transition-state theory on rev-vdW-DF2 gives a single Bi_ad on clean W2N(001) (β-Mo2N type, tetragonal) (remark: the same calculation in r2SCAN+rVV10 missed its lab check on barriers; the surface is metastable, as it has a lower form) a site-to-site jump frequency per path along the easiest direction at 25 °C of 1.1e-13 s⁻¹, a site-to-site jump frequency per path along the easiest direction at 100 °C of 1.4e-08 s⁻¹, a site-to-site jump frequency per path along the easiest direction at 250 °C of 0.0090 s⁻¹ and a site-to-site jump frequency per path along the easiest direction at 400 °C of 15 s⁻¹.
transition-state theory on rev-vdW-DF2 with r2SCAN+rVV10's prefactor predicts that an isolated Ir adatom on monolayer WS2 under 3% biaxial tensile strain (remark: the same calculation in r2SCAN+rVV10 missed its lab check on barriers) has a site-to-site jump frequency per path along the easiest direction at 25 °C of 2.7e-08 s⁻¹, a site-to-site jump frequency per path along the easiest direction at 100 °C of 0.00036 s⁻¹, a site-to-site jump frequency per path along the easiest direction at 250 °C of 19 s⁻¹ and a site-to-site jump frequency per path along the easiest direction at 400 °C of 7500 s⁻¹.
transition-state theory on PBEsol with r2SCAN+rVV10's prefactor predicts that an isolated Cl adatom on Pt(100) (remark: the same calculation in r2SCAN+rVV10 missed its lab check on barriers) has a site-to-site jump frequency per path along the easiest direction at 25 °C of 1.3e+09 s⁻¹, a site-to-site jump frequency per path along the easiest direction at 100 °C of 6.7e+09 s⁻¹, a site-to-site jump frequency per path along the easiest direction at 250 °C of 4.6e+10 s⁻¹ and a site-to-site jump frequency per path along the easiest direction at 400 °C of 1.3e+11 s⁻¹.
transition-state theory on rev-vdW-DF2 with r2SCAN+rVV10's prefactor gives a single Ag adatom on bare Si(100), with buckled dimers (p(2×2)) (remark: the same calculation in r2SCAN+rVV10 missed its lab check on barriers) a site-to-site jump frequency per path along the easiest direction at 25 °C of 840000 s⁻¹, a site-to-site jump frequency per path along the easiest direction at 100 °C of 2e+07 s⁻¹, a site-to-site jump frequency per path along the easiest direction at 250 °C of 7.1e+08 s⁻¹ and a site-to-site jump frequency per path along the easiest direction at 400 °C of 5.2e+09 s⁻¹.
transition-state theory on r2SCAN+rVV10 gives a single Cl adatom supported on a MoTe2 monolayer sheet (remark: this method missed its lab check on barriers; only a scale, as the barrier is under 3 kT) a site-to-site jump frequency per path along the easiest direction at 250 °C of 1.4e+11 s⁻¹ and a site-to-site jump frequency per path along the easiest direction at 400 °C of 2.6e+11 s⁻¹.
transition-state theory on r2SCAN+rVV10 with PBEsol's prefactor gives a single Co adatom on Cu(111) with 0.25 ML Mo substituted into the top layer (remark: not checked against measurements; functionals disagree on its spin; the added element's arrangement is assumed; only a scale, as the barrier is under 3 kT) a site-to-site jump frequency per path along the easiest direction at 25 °C of 1.8e+11 s⁻¹, a site-to-site jump frequency per path along the easiest direction at 100 °C of 3e+11 s⁻¹, a site-to-site jump frequency per path along the easiest direction at 250 °C of 5.6e+11 s⁻¹ and a site-to-site jump frequency per path along the easiest direction at 400 °C of 7.9e+11 s⁻¹.
transition-state theory on RPBE with r2SCAN+rVV10's prefactor gives an isolated Mo adatom on Ta(100) (remark: the same calculation in r2SCAN+rVV10 missed its lab check on barriers) a site-to-site jump frequency per path along the easiest direction at 25 °C of 1.8e-11 s⁻¹, a site-to-site jump frequency per path along the easiest direction at 100 °C of 8.7e-07 s⁻¹, a site-to-site jump frequency per path along the easiest direction at 250 °C of 0.19 s⁻¹ and a site-to-site jump frequency per path along the easiest direction at 400 °C of 180 s⁻¹.
transition-state theory on r2SCAN+rVV10 with RPBE's prefactor predicts that a single Cu adatom on Ni(111) under 1.5% of biaxial tension (remark: not checked against measurements; only a scale, as the barrier is under 3 kT) has a site-to-site jump frequency per path along the easiest direction at 100 °C of 9.8e+10 s⁻¹, a site-to-site jump frequency per path along the easiest direction at 250 °C of 2.2e+11 s⁻¹ and a site-to-site jump frequency per path along the easiest direction at 400 °C of 3.5e+11 s⁻¹.
transition-state theory on PBEsol with r2SCAN+rVV10's prefactor predicts that a single Hf adatom on Al(100) (remark: the same calculation in r2SCAN+rVV10 missed its lab check on barriers) has a site-to-site jump frequency per path along the easiest direction at 25 °C of 2.2 s⁻¹, a site-to-site jump frequency per path along the easiest direction at 100 °C of 590 s⁻¹, a site-to-site jump frequency per path along the easiest direction at 250 °C of 340000 s⁻¹ and a site-to-site jump frequency per path along the easiest direction at 400 °C of 1.2e+07 s⁻¹.
transition-state theory on r2SCAN+rVV10 predicts that a lone Au atom adsorbed on Ru(0001) with both in-plane lattice constants expanded by 1.5% (remark: not checked against measurements; the program warned about an electronic state) has a site-to-site jump frequency per path along the easiest direction at 25 °C of 1.1e+10 s⁻¹ and a site-to-site jump frequency per path along the easiest direction at 100 °C of 2.8e+10 s⁻¹.
transition-state theory on r2SCAN+rVV10 with PBEsol's prefactor predicts that an isolated Na adatom on Mo(100) (remark: this method missed its lab check on barriers; the slab's magnetism may be an artefact; only a scale, as the barrier is under 3 kT) has a site-to-site jump frequency per path along the easiest direction at 250 °C of 2.1e+11 s⁻¹ and a site-to-site jump frequency per path along the easiest direction at 400 °C of 3.4e+11 s⁻¹.
transition-state theory on RPBE with PBEsol's prefactor predicts that a lone Au atom adsorbed on Rh(111) with both in-plane lattice constants expanded by 3% (remark: not checked against measurements) has a site-to-site jump frequency per path along the easiest direction at 25 °C of 1.3e+10 s⁻¹ and a site-to-site jump frequency per path along the easiest direction at 100 °C of 3.3e+10 s⁻¹.
transition-state theory on HSE06//r2SCAN+rVV10 with r2SCAN+rVV10's prefactor gives a Hf adatom on bare AlN(10-10) (remark: the same calculation in r2SCAN+rVV10 missed its lab check on barriers; the adatom is metastable, as it's lower once it enters or rearranges the surface) a site-to-site jump frequency per path along the easiest direction at 25 °C of 0.00013 s⁻¹, a site-to-site jump frequency per path along the easiest direction at 100 °C of 0.30 s⁻¹, a site-to-site jump frequency per path along the easiest direction at 250 °C of 2000 s⁻¹ and a site-to-site jump frequency per path along the easiest direction at 400 °C of 270000 s⁻¹.
transition-state theory on RPBE with r2SCAN+rVV10's prefactor gives a single S adatom on bare WC(0001), ending in W (remark: the same calculation in r2SCAN+rVV10 missed its lab check on barriers) a site-to-site jump frequency per path along the easiest direction at 25 °C of 0.76 s⁻¹, a site-to-site jump frequency per path along the easiest direction at 100 °C of 300 s⁻¹, a site-to-site jump frequency per path along the easiest direction at 250 °C of 280000 s⁻¹ and a site-to-site jump frequency per path along the easiest direction at 400 °C of 1.2e+07 s⁻¹.
transition-state theory on RPBE with r2SCAN+rVV10's prefactor predicts that an isolated N adatom on W(100) (remark: the same calculation in r2SCAN+rVV10 missed its lab check on barriers; probably depends on the cell's size) has a site-to-site jump frequency per path along the easiest direction at 25 °C of 4900 s⁻¹, a site-to-site jump frequency per path along the easiest direction at 100 °C of 330000 s⁻¹, a site-to-site jump frequency per path along the easiest direction at 250 °C of 3.9e+07 s⁻¹ and a site-to-site jump frequency per path along the easiest direction at 400 °C of 5.6e+08 s⁻¹.
transition-state theory on RPBE gives a single Au adatom on Co(0001) under 3% of biaxial tension (remark: not checked against measurements; only a scale, as the barrier is under 3 kT) a site-to-site jump frequency per path along the easiest direction at 100 °C of 7.4e+10 s⁻¹, a site-to-site jump frequency per path along the easiest direction at 250 °C of 1.6e+11 s⁻¹ and a site-to-site jump frequency per path along the easiest direction at 400 °C of 2.4e+11 s⁻¹.
transition-state theory on PBEsol predicts that Zn adatom (single, isolated) on monolayer h-BN (remark: the same calculation in r2SCAN+rVV10 missed its lab check on barriers; a barrier under about 0.01 eV isn't resolved; the prefactor is assumed, and may be tenfold off; only a scale, as the barrier is under 3 kT) has a site-to-site jump frequency per path along the easiest direction at 25 °C of 4.9e+12 s⁻¹, a site-to-site jump frequency per path along the easiest direction at 100 °C of 6.5e+12 s⁻¹, a site-to-site jump frequency per path along the easiest direction at 250 °C of 9.5e+12 s⁻¹ and a site-to-site jump frequency per path along the easiest direction at 400 °C of 1.3e+13 s⁻¹.
transition-state theory on RPBE gives an isolated P adatom on Zn(0001) (remark: the same calculation in r2SCAN+rVV10 missed its lab check on barriers; the prefactor is assumed, and may be tenfold off) a site-to-site jump frequency per path along the easiest direction at 25 °C of 9.9e+06 s⁻¹, a site-to-site jump frequency per path along the easiest direction at 100 °C of 1.8e+08 s⁻¹, a site-to-site jump frequency per path along the easiest direction at 250 °C of 5.4e+09 s⁻¹ and a site-to-site jump frequency per path along the easiest direction at 400 °C of 3.8e+10 s⁻¹.
transition-state theory on r2SCAN+rVV10 predicts that Bi/1T-PtSe2 monolayer (single adatom) (remark: this method missed its lab check on barriers) has a site-to-site jump frequency per path along the easiest direction at 25 °C of 1.7e+09 s⁻¹, a site-to-site jump frequency per path along the easiest direction at 100 °C of 7.6e+09 s⁻¹, a site-to-site jump frequency per path along the easiest direction at 250 °C of 4.2e+10 s⁻¹ and a site-to-site jump frequency per path along the easiest direction at 400 °C of 1.1e+11 s⁻¹.
transition-state theory on r2SCAN+rVV10 predicts that a single Sb_ad on clean Al2O3(0001) (α phase) (remark: this method missed its lab check on barriers) has a site-to-site jump frequency per path along the easiest direction at 25 °C of 250 s⁻¹, a site-to-site jump frequency per path along the easiest direction at 100 °C of 24000 s⁻¹, a site-to-site jump frequency per path along the easiest direction at 250 °C of 4.4e+06 s⁻¹ and a site-to-site jump frequency per path along the easiest direction at 400 °C of 7.8e+07 s⁻¹.
transition-state theory on PBEsol with r2SCAN+rVV10's prefactor gives a single Mn adatom on Ag(111) under 1.5% of biaxial tension (remark: not checked against measurements; only a scale, as the barrier is under 3 kT) a site-to-site jump frequency per path along the easiest direction at 25 °C of 1.8e+11 s⁻¹, a site-to-site jump frequency per path along the easiest direction at 100 °C of 2.8e+11 s⁻¹, a site-to-site jump frequency per path along the easiest direction at 250 °C of 4.7e+11 s⁻¹ and a site-to-site jump frequency per path along the easiest direction at 400 °C of 6.2e+11 s⁻¹.
transition-state theory on RPBE with PBEsol's prefactor gives an isolated Ti adatom on Pd(100) (remark: the same calculation in r2SCAN+rVV10 missed its lab check on barriers; the adatom is metastable, as it's lower once it enters or rearranges the surface; the program warned about an electronic state; the slab's magnetism may be an artefact) a site-to-site jump frequency per path along the easiest direction at 25 °C of 4.4e-10 s⁻¹, a site-to-site jump frequency per path along the easiest direction at 100 °C of 1.1e-05 s⁻¹, a site-to-site jump frequency per path along the easiest direction at 250 °C of 1.2 s⁻¹ and a site-to-site jump frequency per path along the easiest direction at 400 °C of 730 s⁻¹.
transition-state theory on PBEsol with r2SCAN+rVV10's prefactor predicts that a Ti adatom on bare InP(110) (remark: the same calculation in r2SCAN+rVV10 missed its lab check on barriers; the adatom is only metastable, as it can enter the surface; the adatom is metastable, as it's lower once it enters or rearranges the surface; it lies within the top layers, so is no ordinary adatom; assumes that the spin changes freely along the path) has a site-to-site jump frequency per path along the easiest direction at 25 °C of 6.9e-08 s⁻¹, a site-to-site jump frequency per path along the easiest direction at 100 °C of 0.00077 s⁻¹, a site-to-site jump frequency per path along the easiest direction at 250 °C of 32 s⁻¹ and a site-to-site jump frequency per path along the easiest direction at 400 °C of 12000 s⁻¹.
transition-state theory on r2SCAN+rVV10 gives a lone V adatom on the H-terminated 4H-SiC(0001) surface, one H per top-layer Si (remark: this method missed its lab check on barriers; only a scale, as the barrier is under 3 kT) a site-to-site jump frequency per path along the easiest direction at 400 °C of 5.2e+11 s⁻¹.